Calculated properties

tantalum trialuminide (Al3Ta) in I4/mmm, 0.2 at% Al above stoichiometry, D0_22 (tI8) polymorph / r2SCAN + transition-state theory with r2SCAN vibrations (remark: this method missed its lab check on diffusion in compounds; a lower path may exist) / Arrhenius activation energy at 300 °C of the net-transport (not tracer) diffusivity of whole formula units (along c): 5.69 eV / log10 of the net-transport (not tracer) diffusivity of whole formula units in cm²/s at 100 °C (along c): -76.3 / log10 of the net-transport (not tracer) diffusivity of whole formula units in cm²/s at 300 °C (along c): -49.5 / log10 of the net-transport (not tracer) diffusivity of whole formula units in cm²/s at 400 °C (along c): -42.1 / prefactor of the net-transport (not tracer) diffusivity of whole formula units (along c): 4 cm²/s / activation volume of the net-transport (not tracer) diffusivity of whole formula units (along c): 1.38 atomic volumes
Al-Ti compound Al2Ti in Cmmm, 0.2 atomic percent excess titanium, in the setting with a shorter than b / r2SCAN + transition-state theory with r2SCAN vibrations (remark: this method missed its lab check on diffusion in compounds; uses lower magnetic states in which it wasn't relaxed; a lower path may exist) / Arrhenius activation energy at 300 °C of the net-transport (not tracer) diffusivity of whole formula units (along b): 3.27 eV / log10 of the net-transport (not tracer) diffusivity of whole formula units in cm²/s at 100 °C (along b): -47.2 / log10 of the net-transport (not tracer) diffusivity of whole formula units in cm²/s at 300 °C (along b): -31.7 / log10 of the net-transport (not tracer) diffusivity of whole formula units in cm²/s at 400 °C (along b): -27.5 / prefactor of the net-transport (not tracer) diffusivity of whole formula units (along b): 0.001 cm²/s / activation volume of the net-transport (not tracer) diffusivity of whole formula units (along b): 0.86 atomic volumes
titanium disilicide (TiSi2) in Cmcm, exactly stoichiometric / r2SCAN + transition-state theory with r2SCAN vibrations (remark: this method missed its lab check on diffusion in compounds; leaves out a mechanism that could be faster; a lower path may exist) / Arrhenius activation energy at 300 °C of the net-transport (not tracer) diffusivity of whole formula units (along b): 5.12 eV / log10 of the net-transport (not tracer) diffusivity of whole formula units in cm²/s at 100 °C (along b): -66.6 / log10 of the net-transport (not tracer) diffusivity of whole formula units in cm²/s at 300 °C (along b): -42.5 / log10 of the net-transport (not tracer) diffusivity of whole formula units in cm²/s at 400 °C (along b): -35.8 / prefactor of the net-transport (not tracer) diffusivity of whole formula units (along b): 300 cm²/s / activation volume of the net-transport (not tracer) diffusivity of whole formula units (along b): 1.78 atomic volumes
Cu3Al in Pmmn, 0.2 at.% excess Al, with the a axis shorter than b / RPBE + transition-state theory with r2SCAN vibrations (remark: the same calculation in r2SCAN missed its lab check on diffusion in compounds; leaves out a mechanism that could be faster; a lower path may exist) / Arrhenius activation energy at 300 °C of the net-transport (not tracer) diffusivity of whole formula units (along b): 1.51 eV / log10 of the net-transport (not tracer) diffusivity of whole formula units in cm²/s at 100 °C (along b): -23.3 / log10 of the net-transport (not tracer) diffusivity of whole formula units in cm²/s at 300 °C (along b): -16.5 / log10 of the net-transport (not tracer) diffusivity of whole formula units in cm²/s at 400 °C (along b): -14.4
Al-Sc compound Al2Sc in Fd-3m, 0.2 at.% Sc-rich / PBEsol + transition-state theory with r2SCAN vibrations (remark: the same calculation in r2SCAN missed its lab check on diffusion in compounds; a lower path may exist) / Arrhenius activation energy at 300 °C of the net-transport (not tracer) diffusivity of whole formula units: 1.53 eV / log10 of the net-transport (not tracer) diffusivity of whole formula units in cm²/s at 100 °C: -24.8 / log10 of the net-transport (not tracer) diffusivity of whole formula units in cm²/s at 300 °C: -17.6 / log10 of the net-transport (not tracer) diffusivity of whole formula units in cm²/s at 400 °C: -15.6
CoSi in P213, stoichiometric crystal / RPBE + transition-state theory with r2SCAN vibrations (remark: the same calculation in r2SCAN missed its lab check on diffusion in compounds; a lower path may exist) / Arrhenius activation energy at 300 °C of the net-transport (not tracer) diffusivity of whole formula units: 3.57 eV / log10 of the net-transport (not tracer) diffusivity of whole formula units in cm²/s at 100 °C: -48.6 / log10 of the net-transport (not tracer) diffusivity of whole formula units in cm²/s at 300 °C: -31.9 / log10 of the net-transport (not tracer) diffusivity of whole formula units in cm²/s at 400 °C: -27.2
zirconium monosilicide (ZrSi) in Cmcm, exactly stoichiometric / PBEsol + transition-state theory with r2SCAN vibrations (remark: the same calculation in r2SCAN missed its lab check on diffusion in compounds; a lower path may exist) / Arrhenius activation energy at 300 °C of the net-transport (not tracer) diffusivity of whole formula units (along c): 5.81 eV / log10 of the net-transport (not tracer) diffusivity of whole formula units in cm²/s at 100 °C (along c): -78.4 / log10 of the net-transport (not tracer) diffusivity of whole formula units in cm²/s at 300 °C (along c): -51.0 / log10 of the net-transport (not tracer) diffusivity of whole formula units in cm²/s at 400 °C (along c): -43.4
tantalum disilicide (TaSi2) in P6222, 0.2 at.% Ta-rich / RPBE + transition-state theory with r2SCAN vibrations (remark: the same calculation in r2SCAN missed its lab check on diffusion in compounds; a lower path may exist) / Arrhenius activation energy at 300 °C of the net-transport (not tracer) diffusivity of whole formula units (along c): 1.61 eV / log10 of the net-transport (not tracer) diffusivity of whole formula units in cm²/s at 100 °C (along c): -25.9 / log10 of the net-transport (not tracer) diffusivity of whole formula units in cm²/s at 300 °C (along c): -18.2 / log10 of the net-transport (not tracer) diffusivity of whole formula units in cm²/s at 400 °C (along c): -16.1
hafnium monosilicide (HfSi) in Pnma, exactly stoichiometric / RPBE + transition-state theory with r2SCAN vibrations (remark: the same calculation in r2SCAN missed its lab check on diffusion in compounds; a lower path may exist) / Arrhenius activation energy at 300 °C of the net-transport (not tracer) diffusivity of whole formula units (along a): 5.51 eV / log10 of the net-transport (not tracer) diffusivity of whole formula units in cm²/s at 100 °C (along a): -73.9 / log10 of the net-transport (not tracer) diffusivity of whole formula units in cm²/s at 300 °C (along a): -47.9 / log10 of the net-transport (not tracer) diffusivity of whole formula units in cm²/s at 400 °C (along a): -40.7
Al-Ni compound Al3Ni in Pnma, 0.2 at.% Ni-rich / PBEsol + transition-state theory with r2SCAN vibrations (remark: the same calculation in r2SCAN missed its lab check on diffusion in compounds; leaves out a mechanism that could be faster; a lower path may exist) / Arrhenius activation energy at 300 °C of the net-transport (not tracer) diffusivity of whole formula units (along b): 1.86 eV / log10 of the net-transport (not tracer) diffusivity of whole formula units in cm²/s at 100 °C (along b): -27.1 / log10 of the net-transport (not tracer) diffusivity of whole formula units in cm²/s at 300 °C (along b): -18.3 / log10 of the net-transport (not tracer) diffusivity of whole formula units in cm²/s at 400 °C (along b): -15.9
zirconium disilicide (ZrSi2) in Cmcm, 0.2 at.% Si-rich / RPBE + transition-state theory with r2SCAN vibrations (remark: the same calculation in r2SCAN missed its lab check on diffusion in compounds; a lower path may exist) / Arrhenius activation energy at 300 °C of the net-transport (not tracer) diffusivity of whole formula units (along a): 2.84 eV / log10 of the net-transport (not tracer) diffusivity of whole formula units in cm²/s at 100 °C (along a): -44.2 / log10 of the net-transport (not tracer) diffusivity of whole formula units in cm²/s at 300 °C (along a): -30.7 / log10 of the net-transport (not tracer) diffusivity of whole formula units in cm²/s at 400 °C (along a): -27.0
IrSi in Pnma, 0.2 at.% excess Si / r2SCAN + transition-state theory with r2SCAN vibrations (remark: this method missed its lab check on diffusion in compounds; the perfect crystal would probably distort at 0 K; a lower path may exist; the crystal distorts easily, so it may depend on the cell; may not be converged with the cell's size) / Arrhenius activation energy at 300 °C of the net-transport (not tracer) diffusivity of whole formula units (along b): 2.53 eV / log10 of the net-transport (not tracer) diffusivity of whole formula units in cm²/s at 100 °C (along b): -40.5 / log10 of the net-transport (not tracer) diffusivity of whole formula units in cm²/s at 300 °C (along b): -28.5 / log10 of the net-transport (not tracer) diffusivity of whole formula units in cm²/s at 400 °C (along b): -25.2 / prefactor of the net-transport (not tracer) diffusivity of whole formula units (along b): 5e-07 cm²/s / activation volume of the net-transport (not tracer) diffusivity of whole formula units (along b): 1.10 atomic volumes